Computed values

InGaZnO4 (R3m), +1% biaxial strain in the (0001) plane by MACE-MPA-0 (machine-learned potential) => volume 12.3 Å³/atom
orthorhombic Li8SiGeO8 (Amm2), under uniaxial strain of -0.8% in the [010] direction by rigid-ion Morse (force field) => volume 9.5 Å³/atom
cubic TaVCo4 (F-43m), under uniaxial strain of -2.4% in the [001] direction by GGA-PBEsol => volume 11.5 Å³/atom
rhombohedral GeVCSn (R3m) by rev-vdW-DF2 => volume 17.9 Å³/atom
trigonal HfGe2SiO8 (P3m1) by MACE-MPA-0+D3(BJ) (machine-learned potential) (remark: without LO-TO splitting) => top optical phonon 1072 cm-1
rhombohedral PbSnSeTe (R3m) by DFT-LDA => volume 28.7 Å³/atom
monoclinic Ni4SiGe3 (Pm), under uniaxial strain of -1% in the [010] direction by GGA-PBEsol => density of states within about 0.2 eV of the Fermi level 0.301 states/eV per atom, uniaxial stress, positive in tension -0.486 GPa
tetragonal ZnSnO2 (P4mm), pressure: 4 GPa by GLLB-SC => calculated band gap 1.95 eV
hexagonal Mn2AsCl (P-6m2) by GGA-PBE => hole mass (harmonic mean over directions) 0.835 m_e, largest spin moment on one atom 3.857 μB
InTe-II, under uniaxial strain of -1% in the [001] direction by PET-OMat-S (machine-learned potential) (remark: without LO-TO splitting) => top optical phonon 80 cm-1
monoclinic Pt2HfSi (P21/m) by PET-OMat-S (machine-learned potential) (remark: doubtful: it relaxed to a cell whose proportions differ from the given one's by over 8%) => energy of formation -0.84 eV/atom
monoclinic CoPtSi2 (P21), (001)-plane biaxial strain: -3% by MACE-MPA-0 (machine-learned potential) => energy relative to the unstrained cell 5.088 meV/atom, mean in-plane stress, positive in tension -1.911 GPa
tetragonal SnCdO2 (P4mm) by vdW-DF => calculated smallest direct gap 1.584 eV
tetragonal Zr2N2O (I4/mmm) by r²SCAN (remark: without LO-TO splitting) => top optical phonon 760 cm-1
monoclinic Sc2InN3 (C2/m), under uniaxial strain of +1.5% in the [001] direction by PET-OMat-S (machine-learned potential) => volume 12.1 Å³/atom
orthorhombic Ta2O5 (Pmmn), under uniaxial strain of +3% in the [001] direction by GGA-PBE => hole mass (harmonic mean over directions) 2.215 m_e